Simulation summary

Q: What does DFT (LDA) give for MgScCu (space group I4mm, tetragonal)?
A: The formation energy from the elements is -0.12 eV atom⁻¹.

Q: What does r²SCAN+rVV10 give for FeAuF6 (space group R-3, rhombohedral) (+0.8% biaxial strain in the (10-10) plane)?
A: The net magnetization is 0.38 μB per atom.

Task: estimate the r²SCAN+D3(BJ)+SOC result for Cd2HgCu2S5 (space group R3m, rhombohedral).
Answer: formation energy from the elements -0.43 eV atom⁻¹

Task: estimate the MS2 result for Zr2N (space group I41/amd, tetragonal).
Answer: calculated energy gap 0.00 eV

Task: estimate the rev-vdW-DF2 result for Ca3SeC3 (space group P-6m2, hexagonal) (-2.25% uniaxial strain along [0001]).
Answer: mean atomic volume 18.6 A^3/atom

Q: What does DFT-r2SCAN give for AlSb (space group P42/mnm, tetragonal) (-1.5% uniaxial strain along [110])?
A: The elastic strain energy is 1.113 meV per atom and the uniaxial stress (+ tensile, − compressive) is -0.752 GPa.

Q: What does AM05 give for V2Rh3Ir3 (space group P-6m2)?
A: The electronic DOS in a window of about ±0.2 eV centered on the Fermi energy is 0.503 states/eV per atom.

Q: What does MS-PBEl give for Al2Se5 (space group I4/m, tetragonal)?
A: The effective mass of electrons is 0.62 mₑ.

Q: What does evGW0@r²SCAN give for TiSn3S6Se2 (space group C2/m, monoclinic)?
A: The calculated Eg^dir is 1.253 eV.

Task: estimate the rev-vdW-DF2 result for IrS2 (space group P42/mnm, tetragonal) (remark: without LO-TO splitting).
Answer: highest-frequency Γ mode without LO–TO splitting 477 cm^-1

Q: What does PET-MAD-S 1.6 (machine-learned potential) give for CdZn4S4Se (space group R3m, rhombohedral)?
A: The bulk modulus K is 68 GPa.

Q: What does DFT-r2SCAN give for VCr3 (space group Immm, orthorhombic)?
A: The electronic DOS in a window of about ±0.4 eV centered on the Fermi energy is 0.581 states/eV per atom and the ω_max(Γ) of the simulation cell is 346.7 cm^-1.

Q: What does DFT-HSE06 give for ordered Mg2Sn0.75Ge0.25 (space group Pm-3m, cubic)?
A: The calculated energy gap is 0.36 eV.

Task: estimate the DFT-r2SCAN result for LaY2In3 (space group P4/mmm).
Answer: formation energy from the elements -0.63 eV atom⁻¹

Task: estimate the DFT-PBEsol result for SrNiZnGa (space group R3m) (on the lattice of SrAgZnGa) (remark: without LO-TO splitting).
Answer: highest-frequency Γ mode without LO–TO splitting 178 cm^-1

Q: What does PET-MAD-S 1.6 (machine-learned potential) give for IrPd3 (space group I4/mmm, tetragonal)?
A: The mean atomic volume is 14.6 A^3/atom.

Q: What does GFN1-xTB (tight binding) give for In2Ga4AlN7 (space group Imm2, orthorhombic)?
A: The lowest zone-center optical phonon frequency (negative if imaginary) is 52.12 cm^-1.

Q: What does DFT-PBEsol give for Sc3MoRu2 (space group P4/mmm)?
A: The bulk modulus K is 140 GPa.

Task: estimate the DFT-HSE06 result for Ca2CN2F2 (space group P-3m1).
Answer: calculated energy gap 5.32 eV

Q: What does DFT-PBEsol give for Ti3AsN2 (space group P63/mmc, hexagonal)?
A: The lowest zone-center optical phonon frequency (negative if imaginary) is 96.30 cm^-1, the phonon-induced electrical resistivity parallel to the basal plane at 300 K is 46.30 micro-ohm cm, the 300 K lattice-scattering resistivity along c is 32.02 micro-ohm cm, the λe-ph is 0.836 and the average distance an electron travels between collisions at 300 K is 2.845 nm.

Q: What does DFT-PBEsol give for MgCdSn2P2As2 (space group P1) (+3% uniaxial strain along [100], other dimensions held)?
A: The elastic strain energy is 5.732 meV per atom and the uniaxial stress (+ tensile, − compressive) is 2.307 GPa.

Task: estimate the MACE-MPA-0 (machine-learned potential) result for LaTiBN (space group P4/nmm).
Answer: elastic stiffness c44 53.72 GPa, Voigt-Reuss-Hill Poisson ratio ν_VRH 0.330, longitudinal sound velocity vl (polycrystalline) 5.800 km s⁻¹, polycrystalline transverse sound velocity 2.925 km s⁻¹ and θD^el 399.5 K

Q: What does DFT-PBEsol give for ScNbB2 (space group Amm2)?
A: The formation energy from the elements is -0.65 eV atom⁻¹.

Q: What does AM05 give for Ba4Zn (space group I4/m)?
A: The electronic DOS in a window of about ±0.2 eV centered on the Fermi energy is 1.301 states/eV per atom.

Q: What does DFT-HSE06 give for Sr2ThAg2S5 (space group C2/m, monoclinic)?
A: The calculated energy gap is 2.10 eV.

Task: estimate the DFT-PBEsol result for La2Rh3Ge (space group R-3m, rhombohedral) (on the lattice of Y2Rh3Ge).
Answer: electronic DOS in a window of about ±0.2 eV centered on the Fermi energy 0.495 states/eV per atom, direction-averaged ωp 4.496 eV, ħω_p,ab 3.948 eV, unscreened plasma frequency along c 5.430 eV, ρ × λ (directional average) 13.18 10⁻¹⁶ Ω m² and ρ0λ within the basal plane 16.14 10⁻¹⁶ Ω m²

Q: What does PET-OMat-S (machine-learned potential) give for NbRhCo4 (space group F-43m, cubic)?
A: The mean atomic volume is 12.4 A^3/atom.

Task: estimate the DFT-HSE06 result for Sr2OPo (space group P4/nmm, tetragonal) (+1.5% shear strain between [001] and [110]).
Answer: calculated energy gap 2.63 eV

Task: estimate the PET-OMat-S (machine-learned potential) result for Ca3La3Al2GaSi3 (space group C2, monoclinic).
Answer: mean atomic volume 26.6 A^3/atom

Q: What does DFT-HSE06 give for CrSnO2 (space group P63/mmc)?
A: The net magnetization is 0.74 μB per atom.

Task: estimate the DFT-HSE06 result for Mg4OTe3 (space group R3m, rhombohedral).
Answer: calculated Eg^dir 1.559 eV

Q: What does DFT (LDA) give for BAlPSb (space group R3m, rhombohedral) (remark: without LO-TO splitting)?
A: The highest-frequency Γ mode without LO–TO splitting is 687 cm^-1.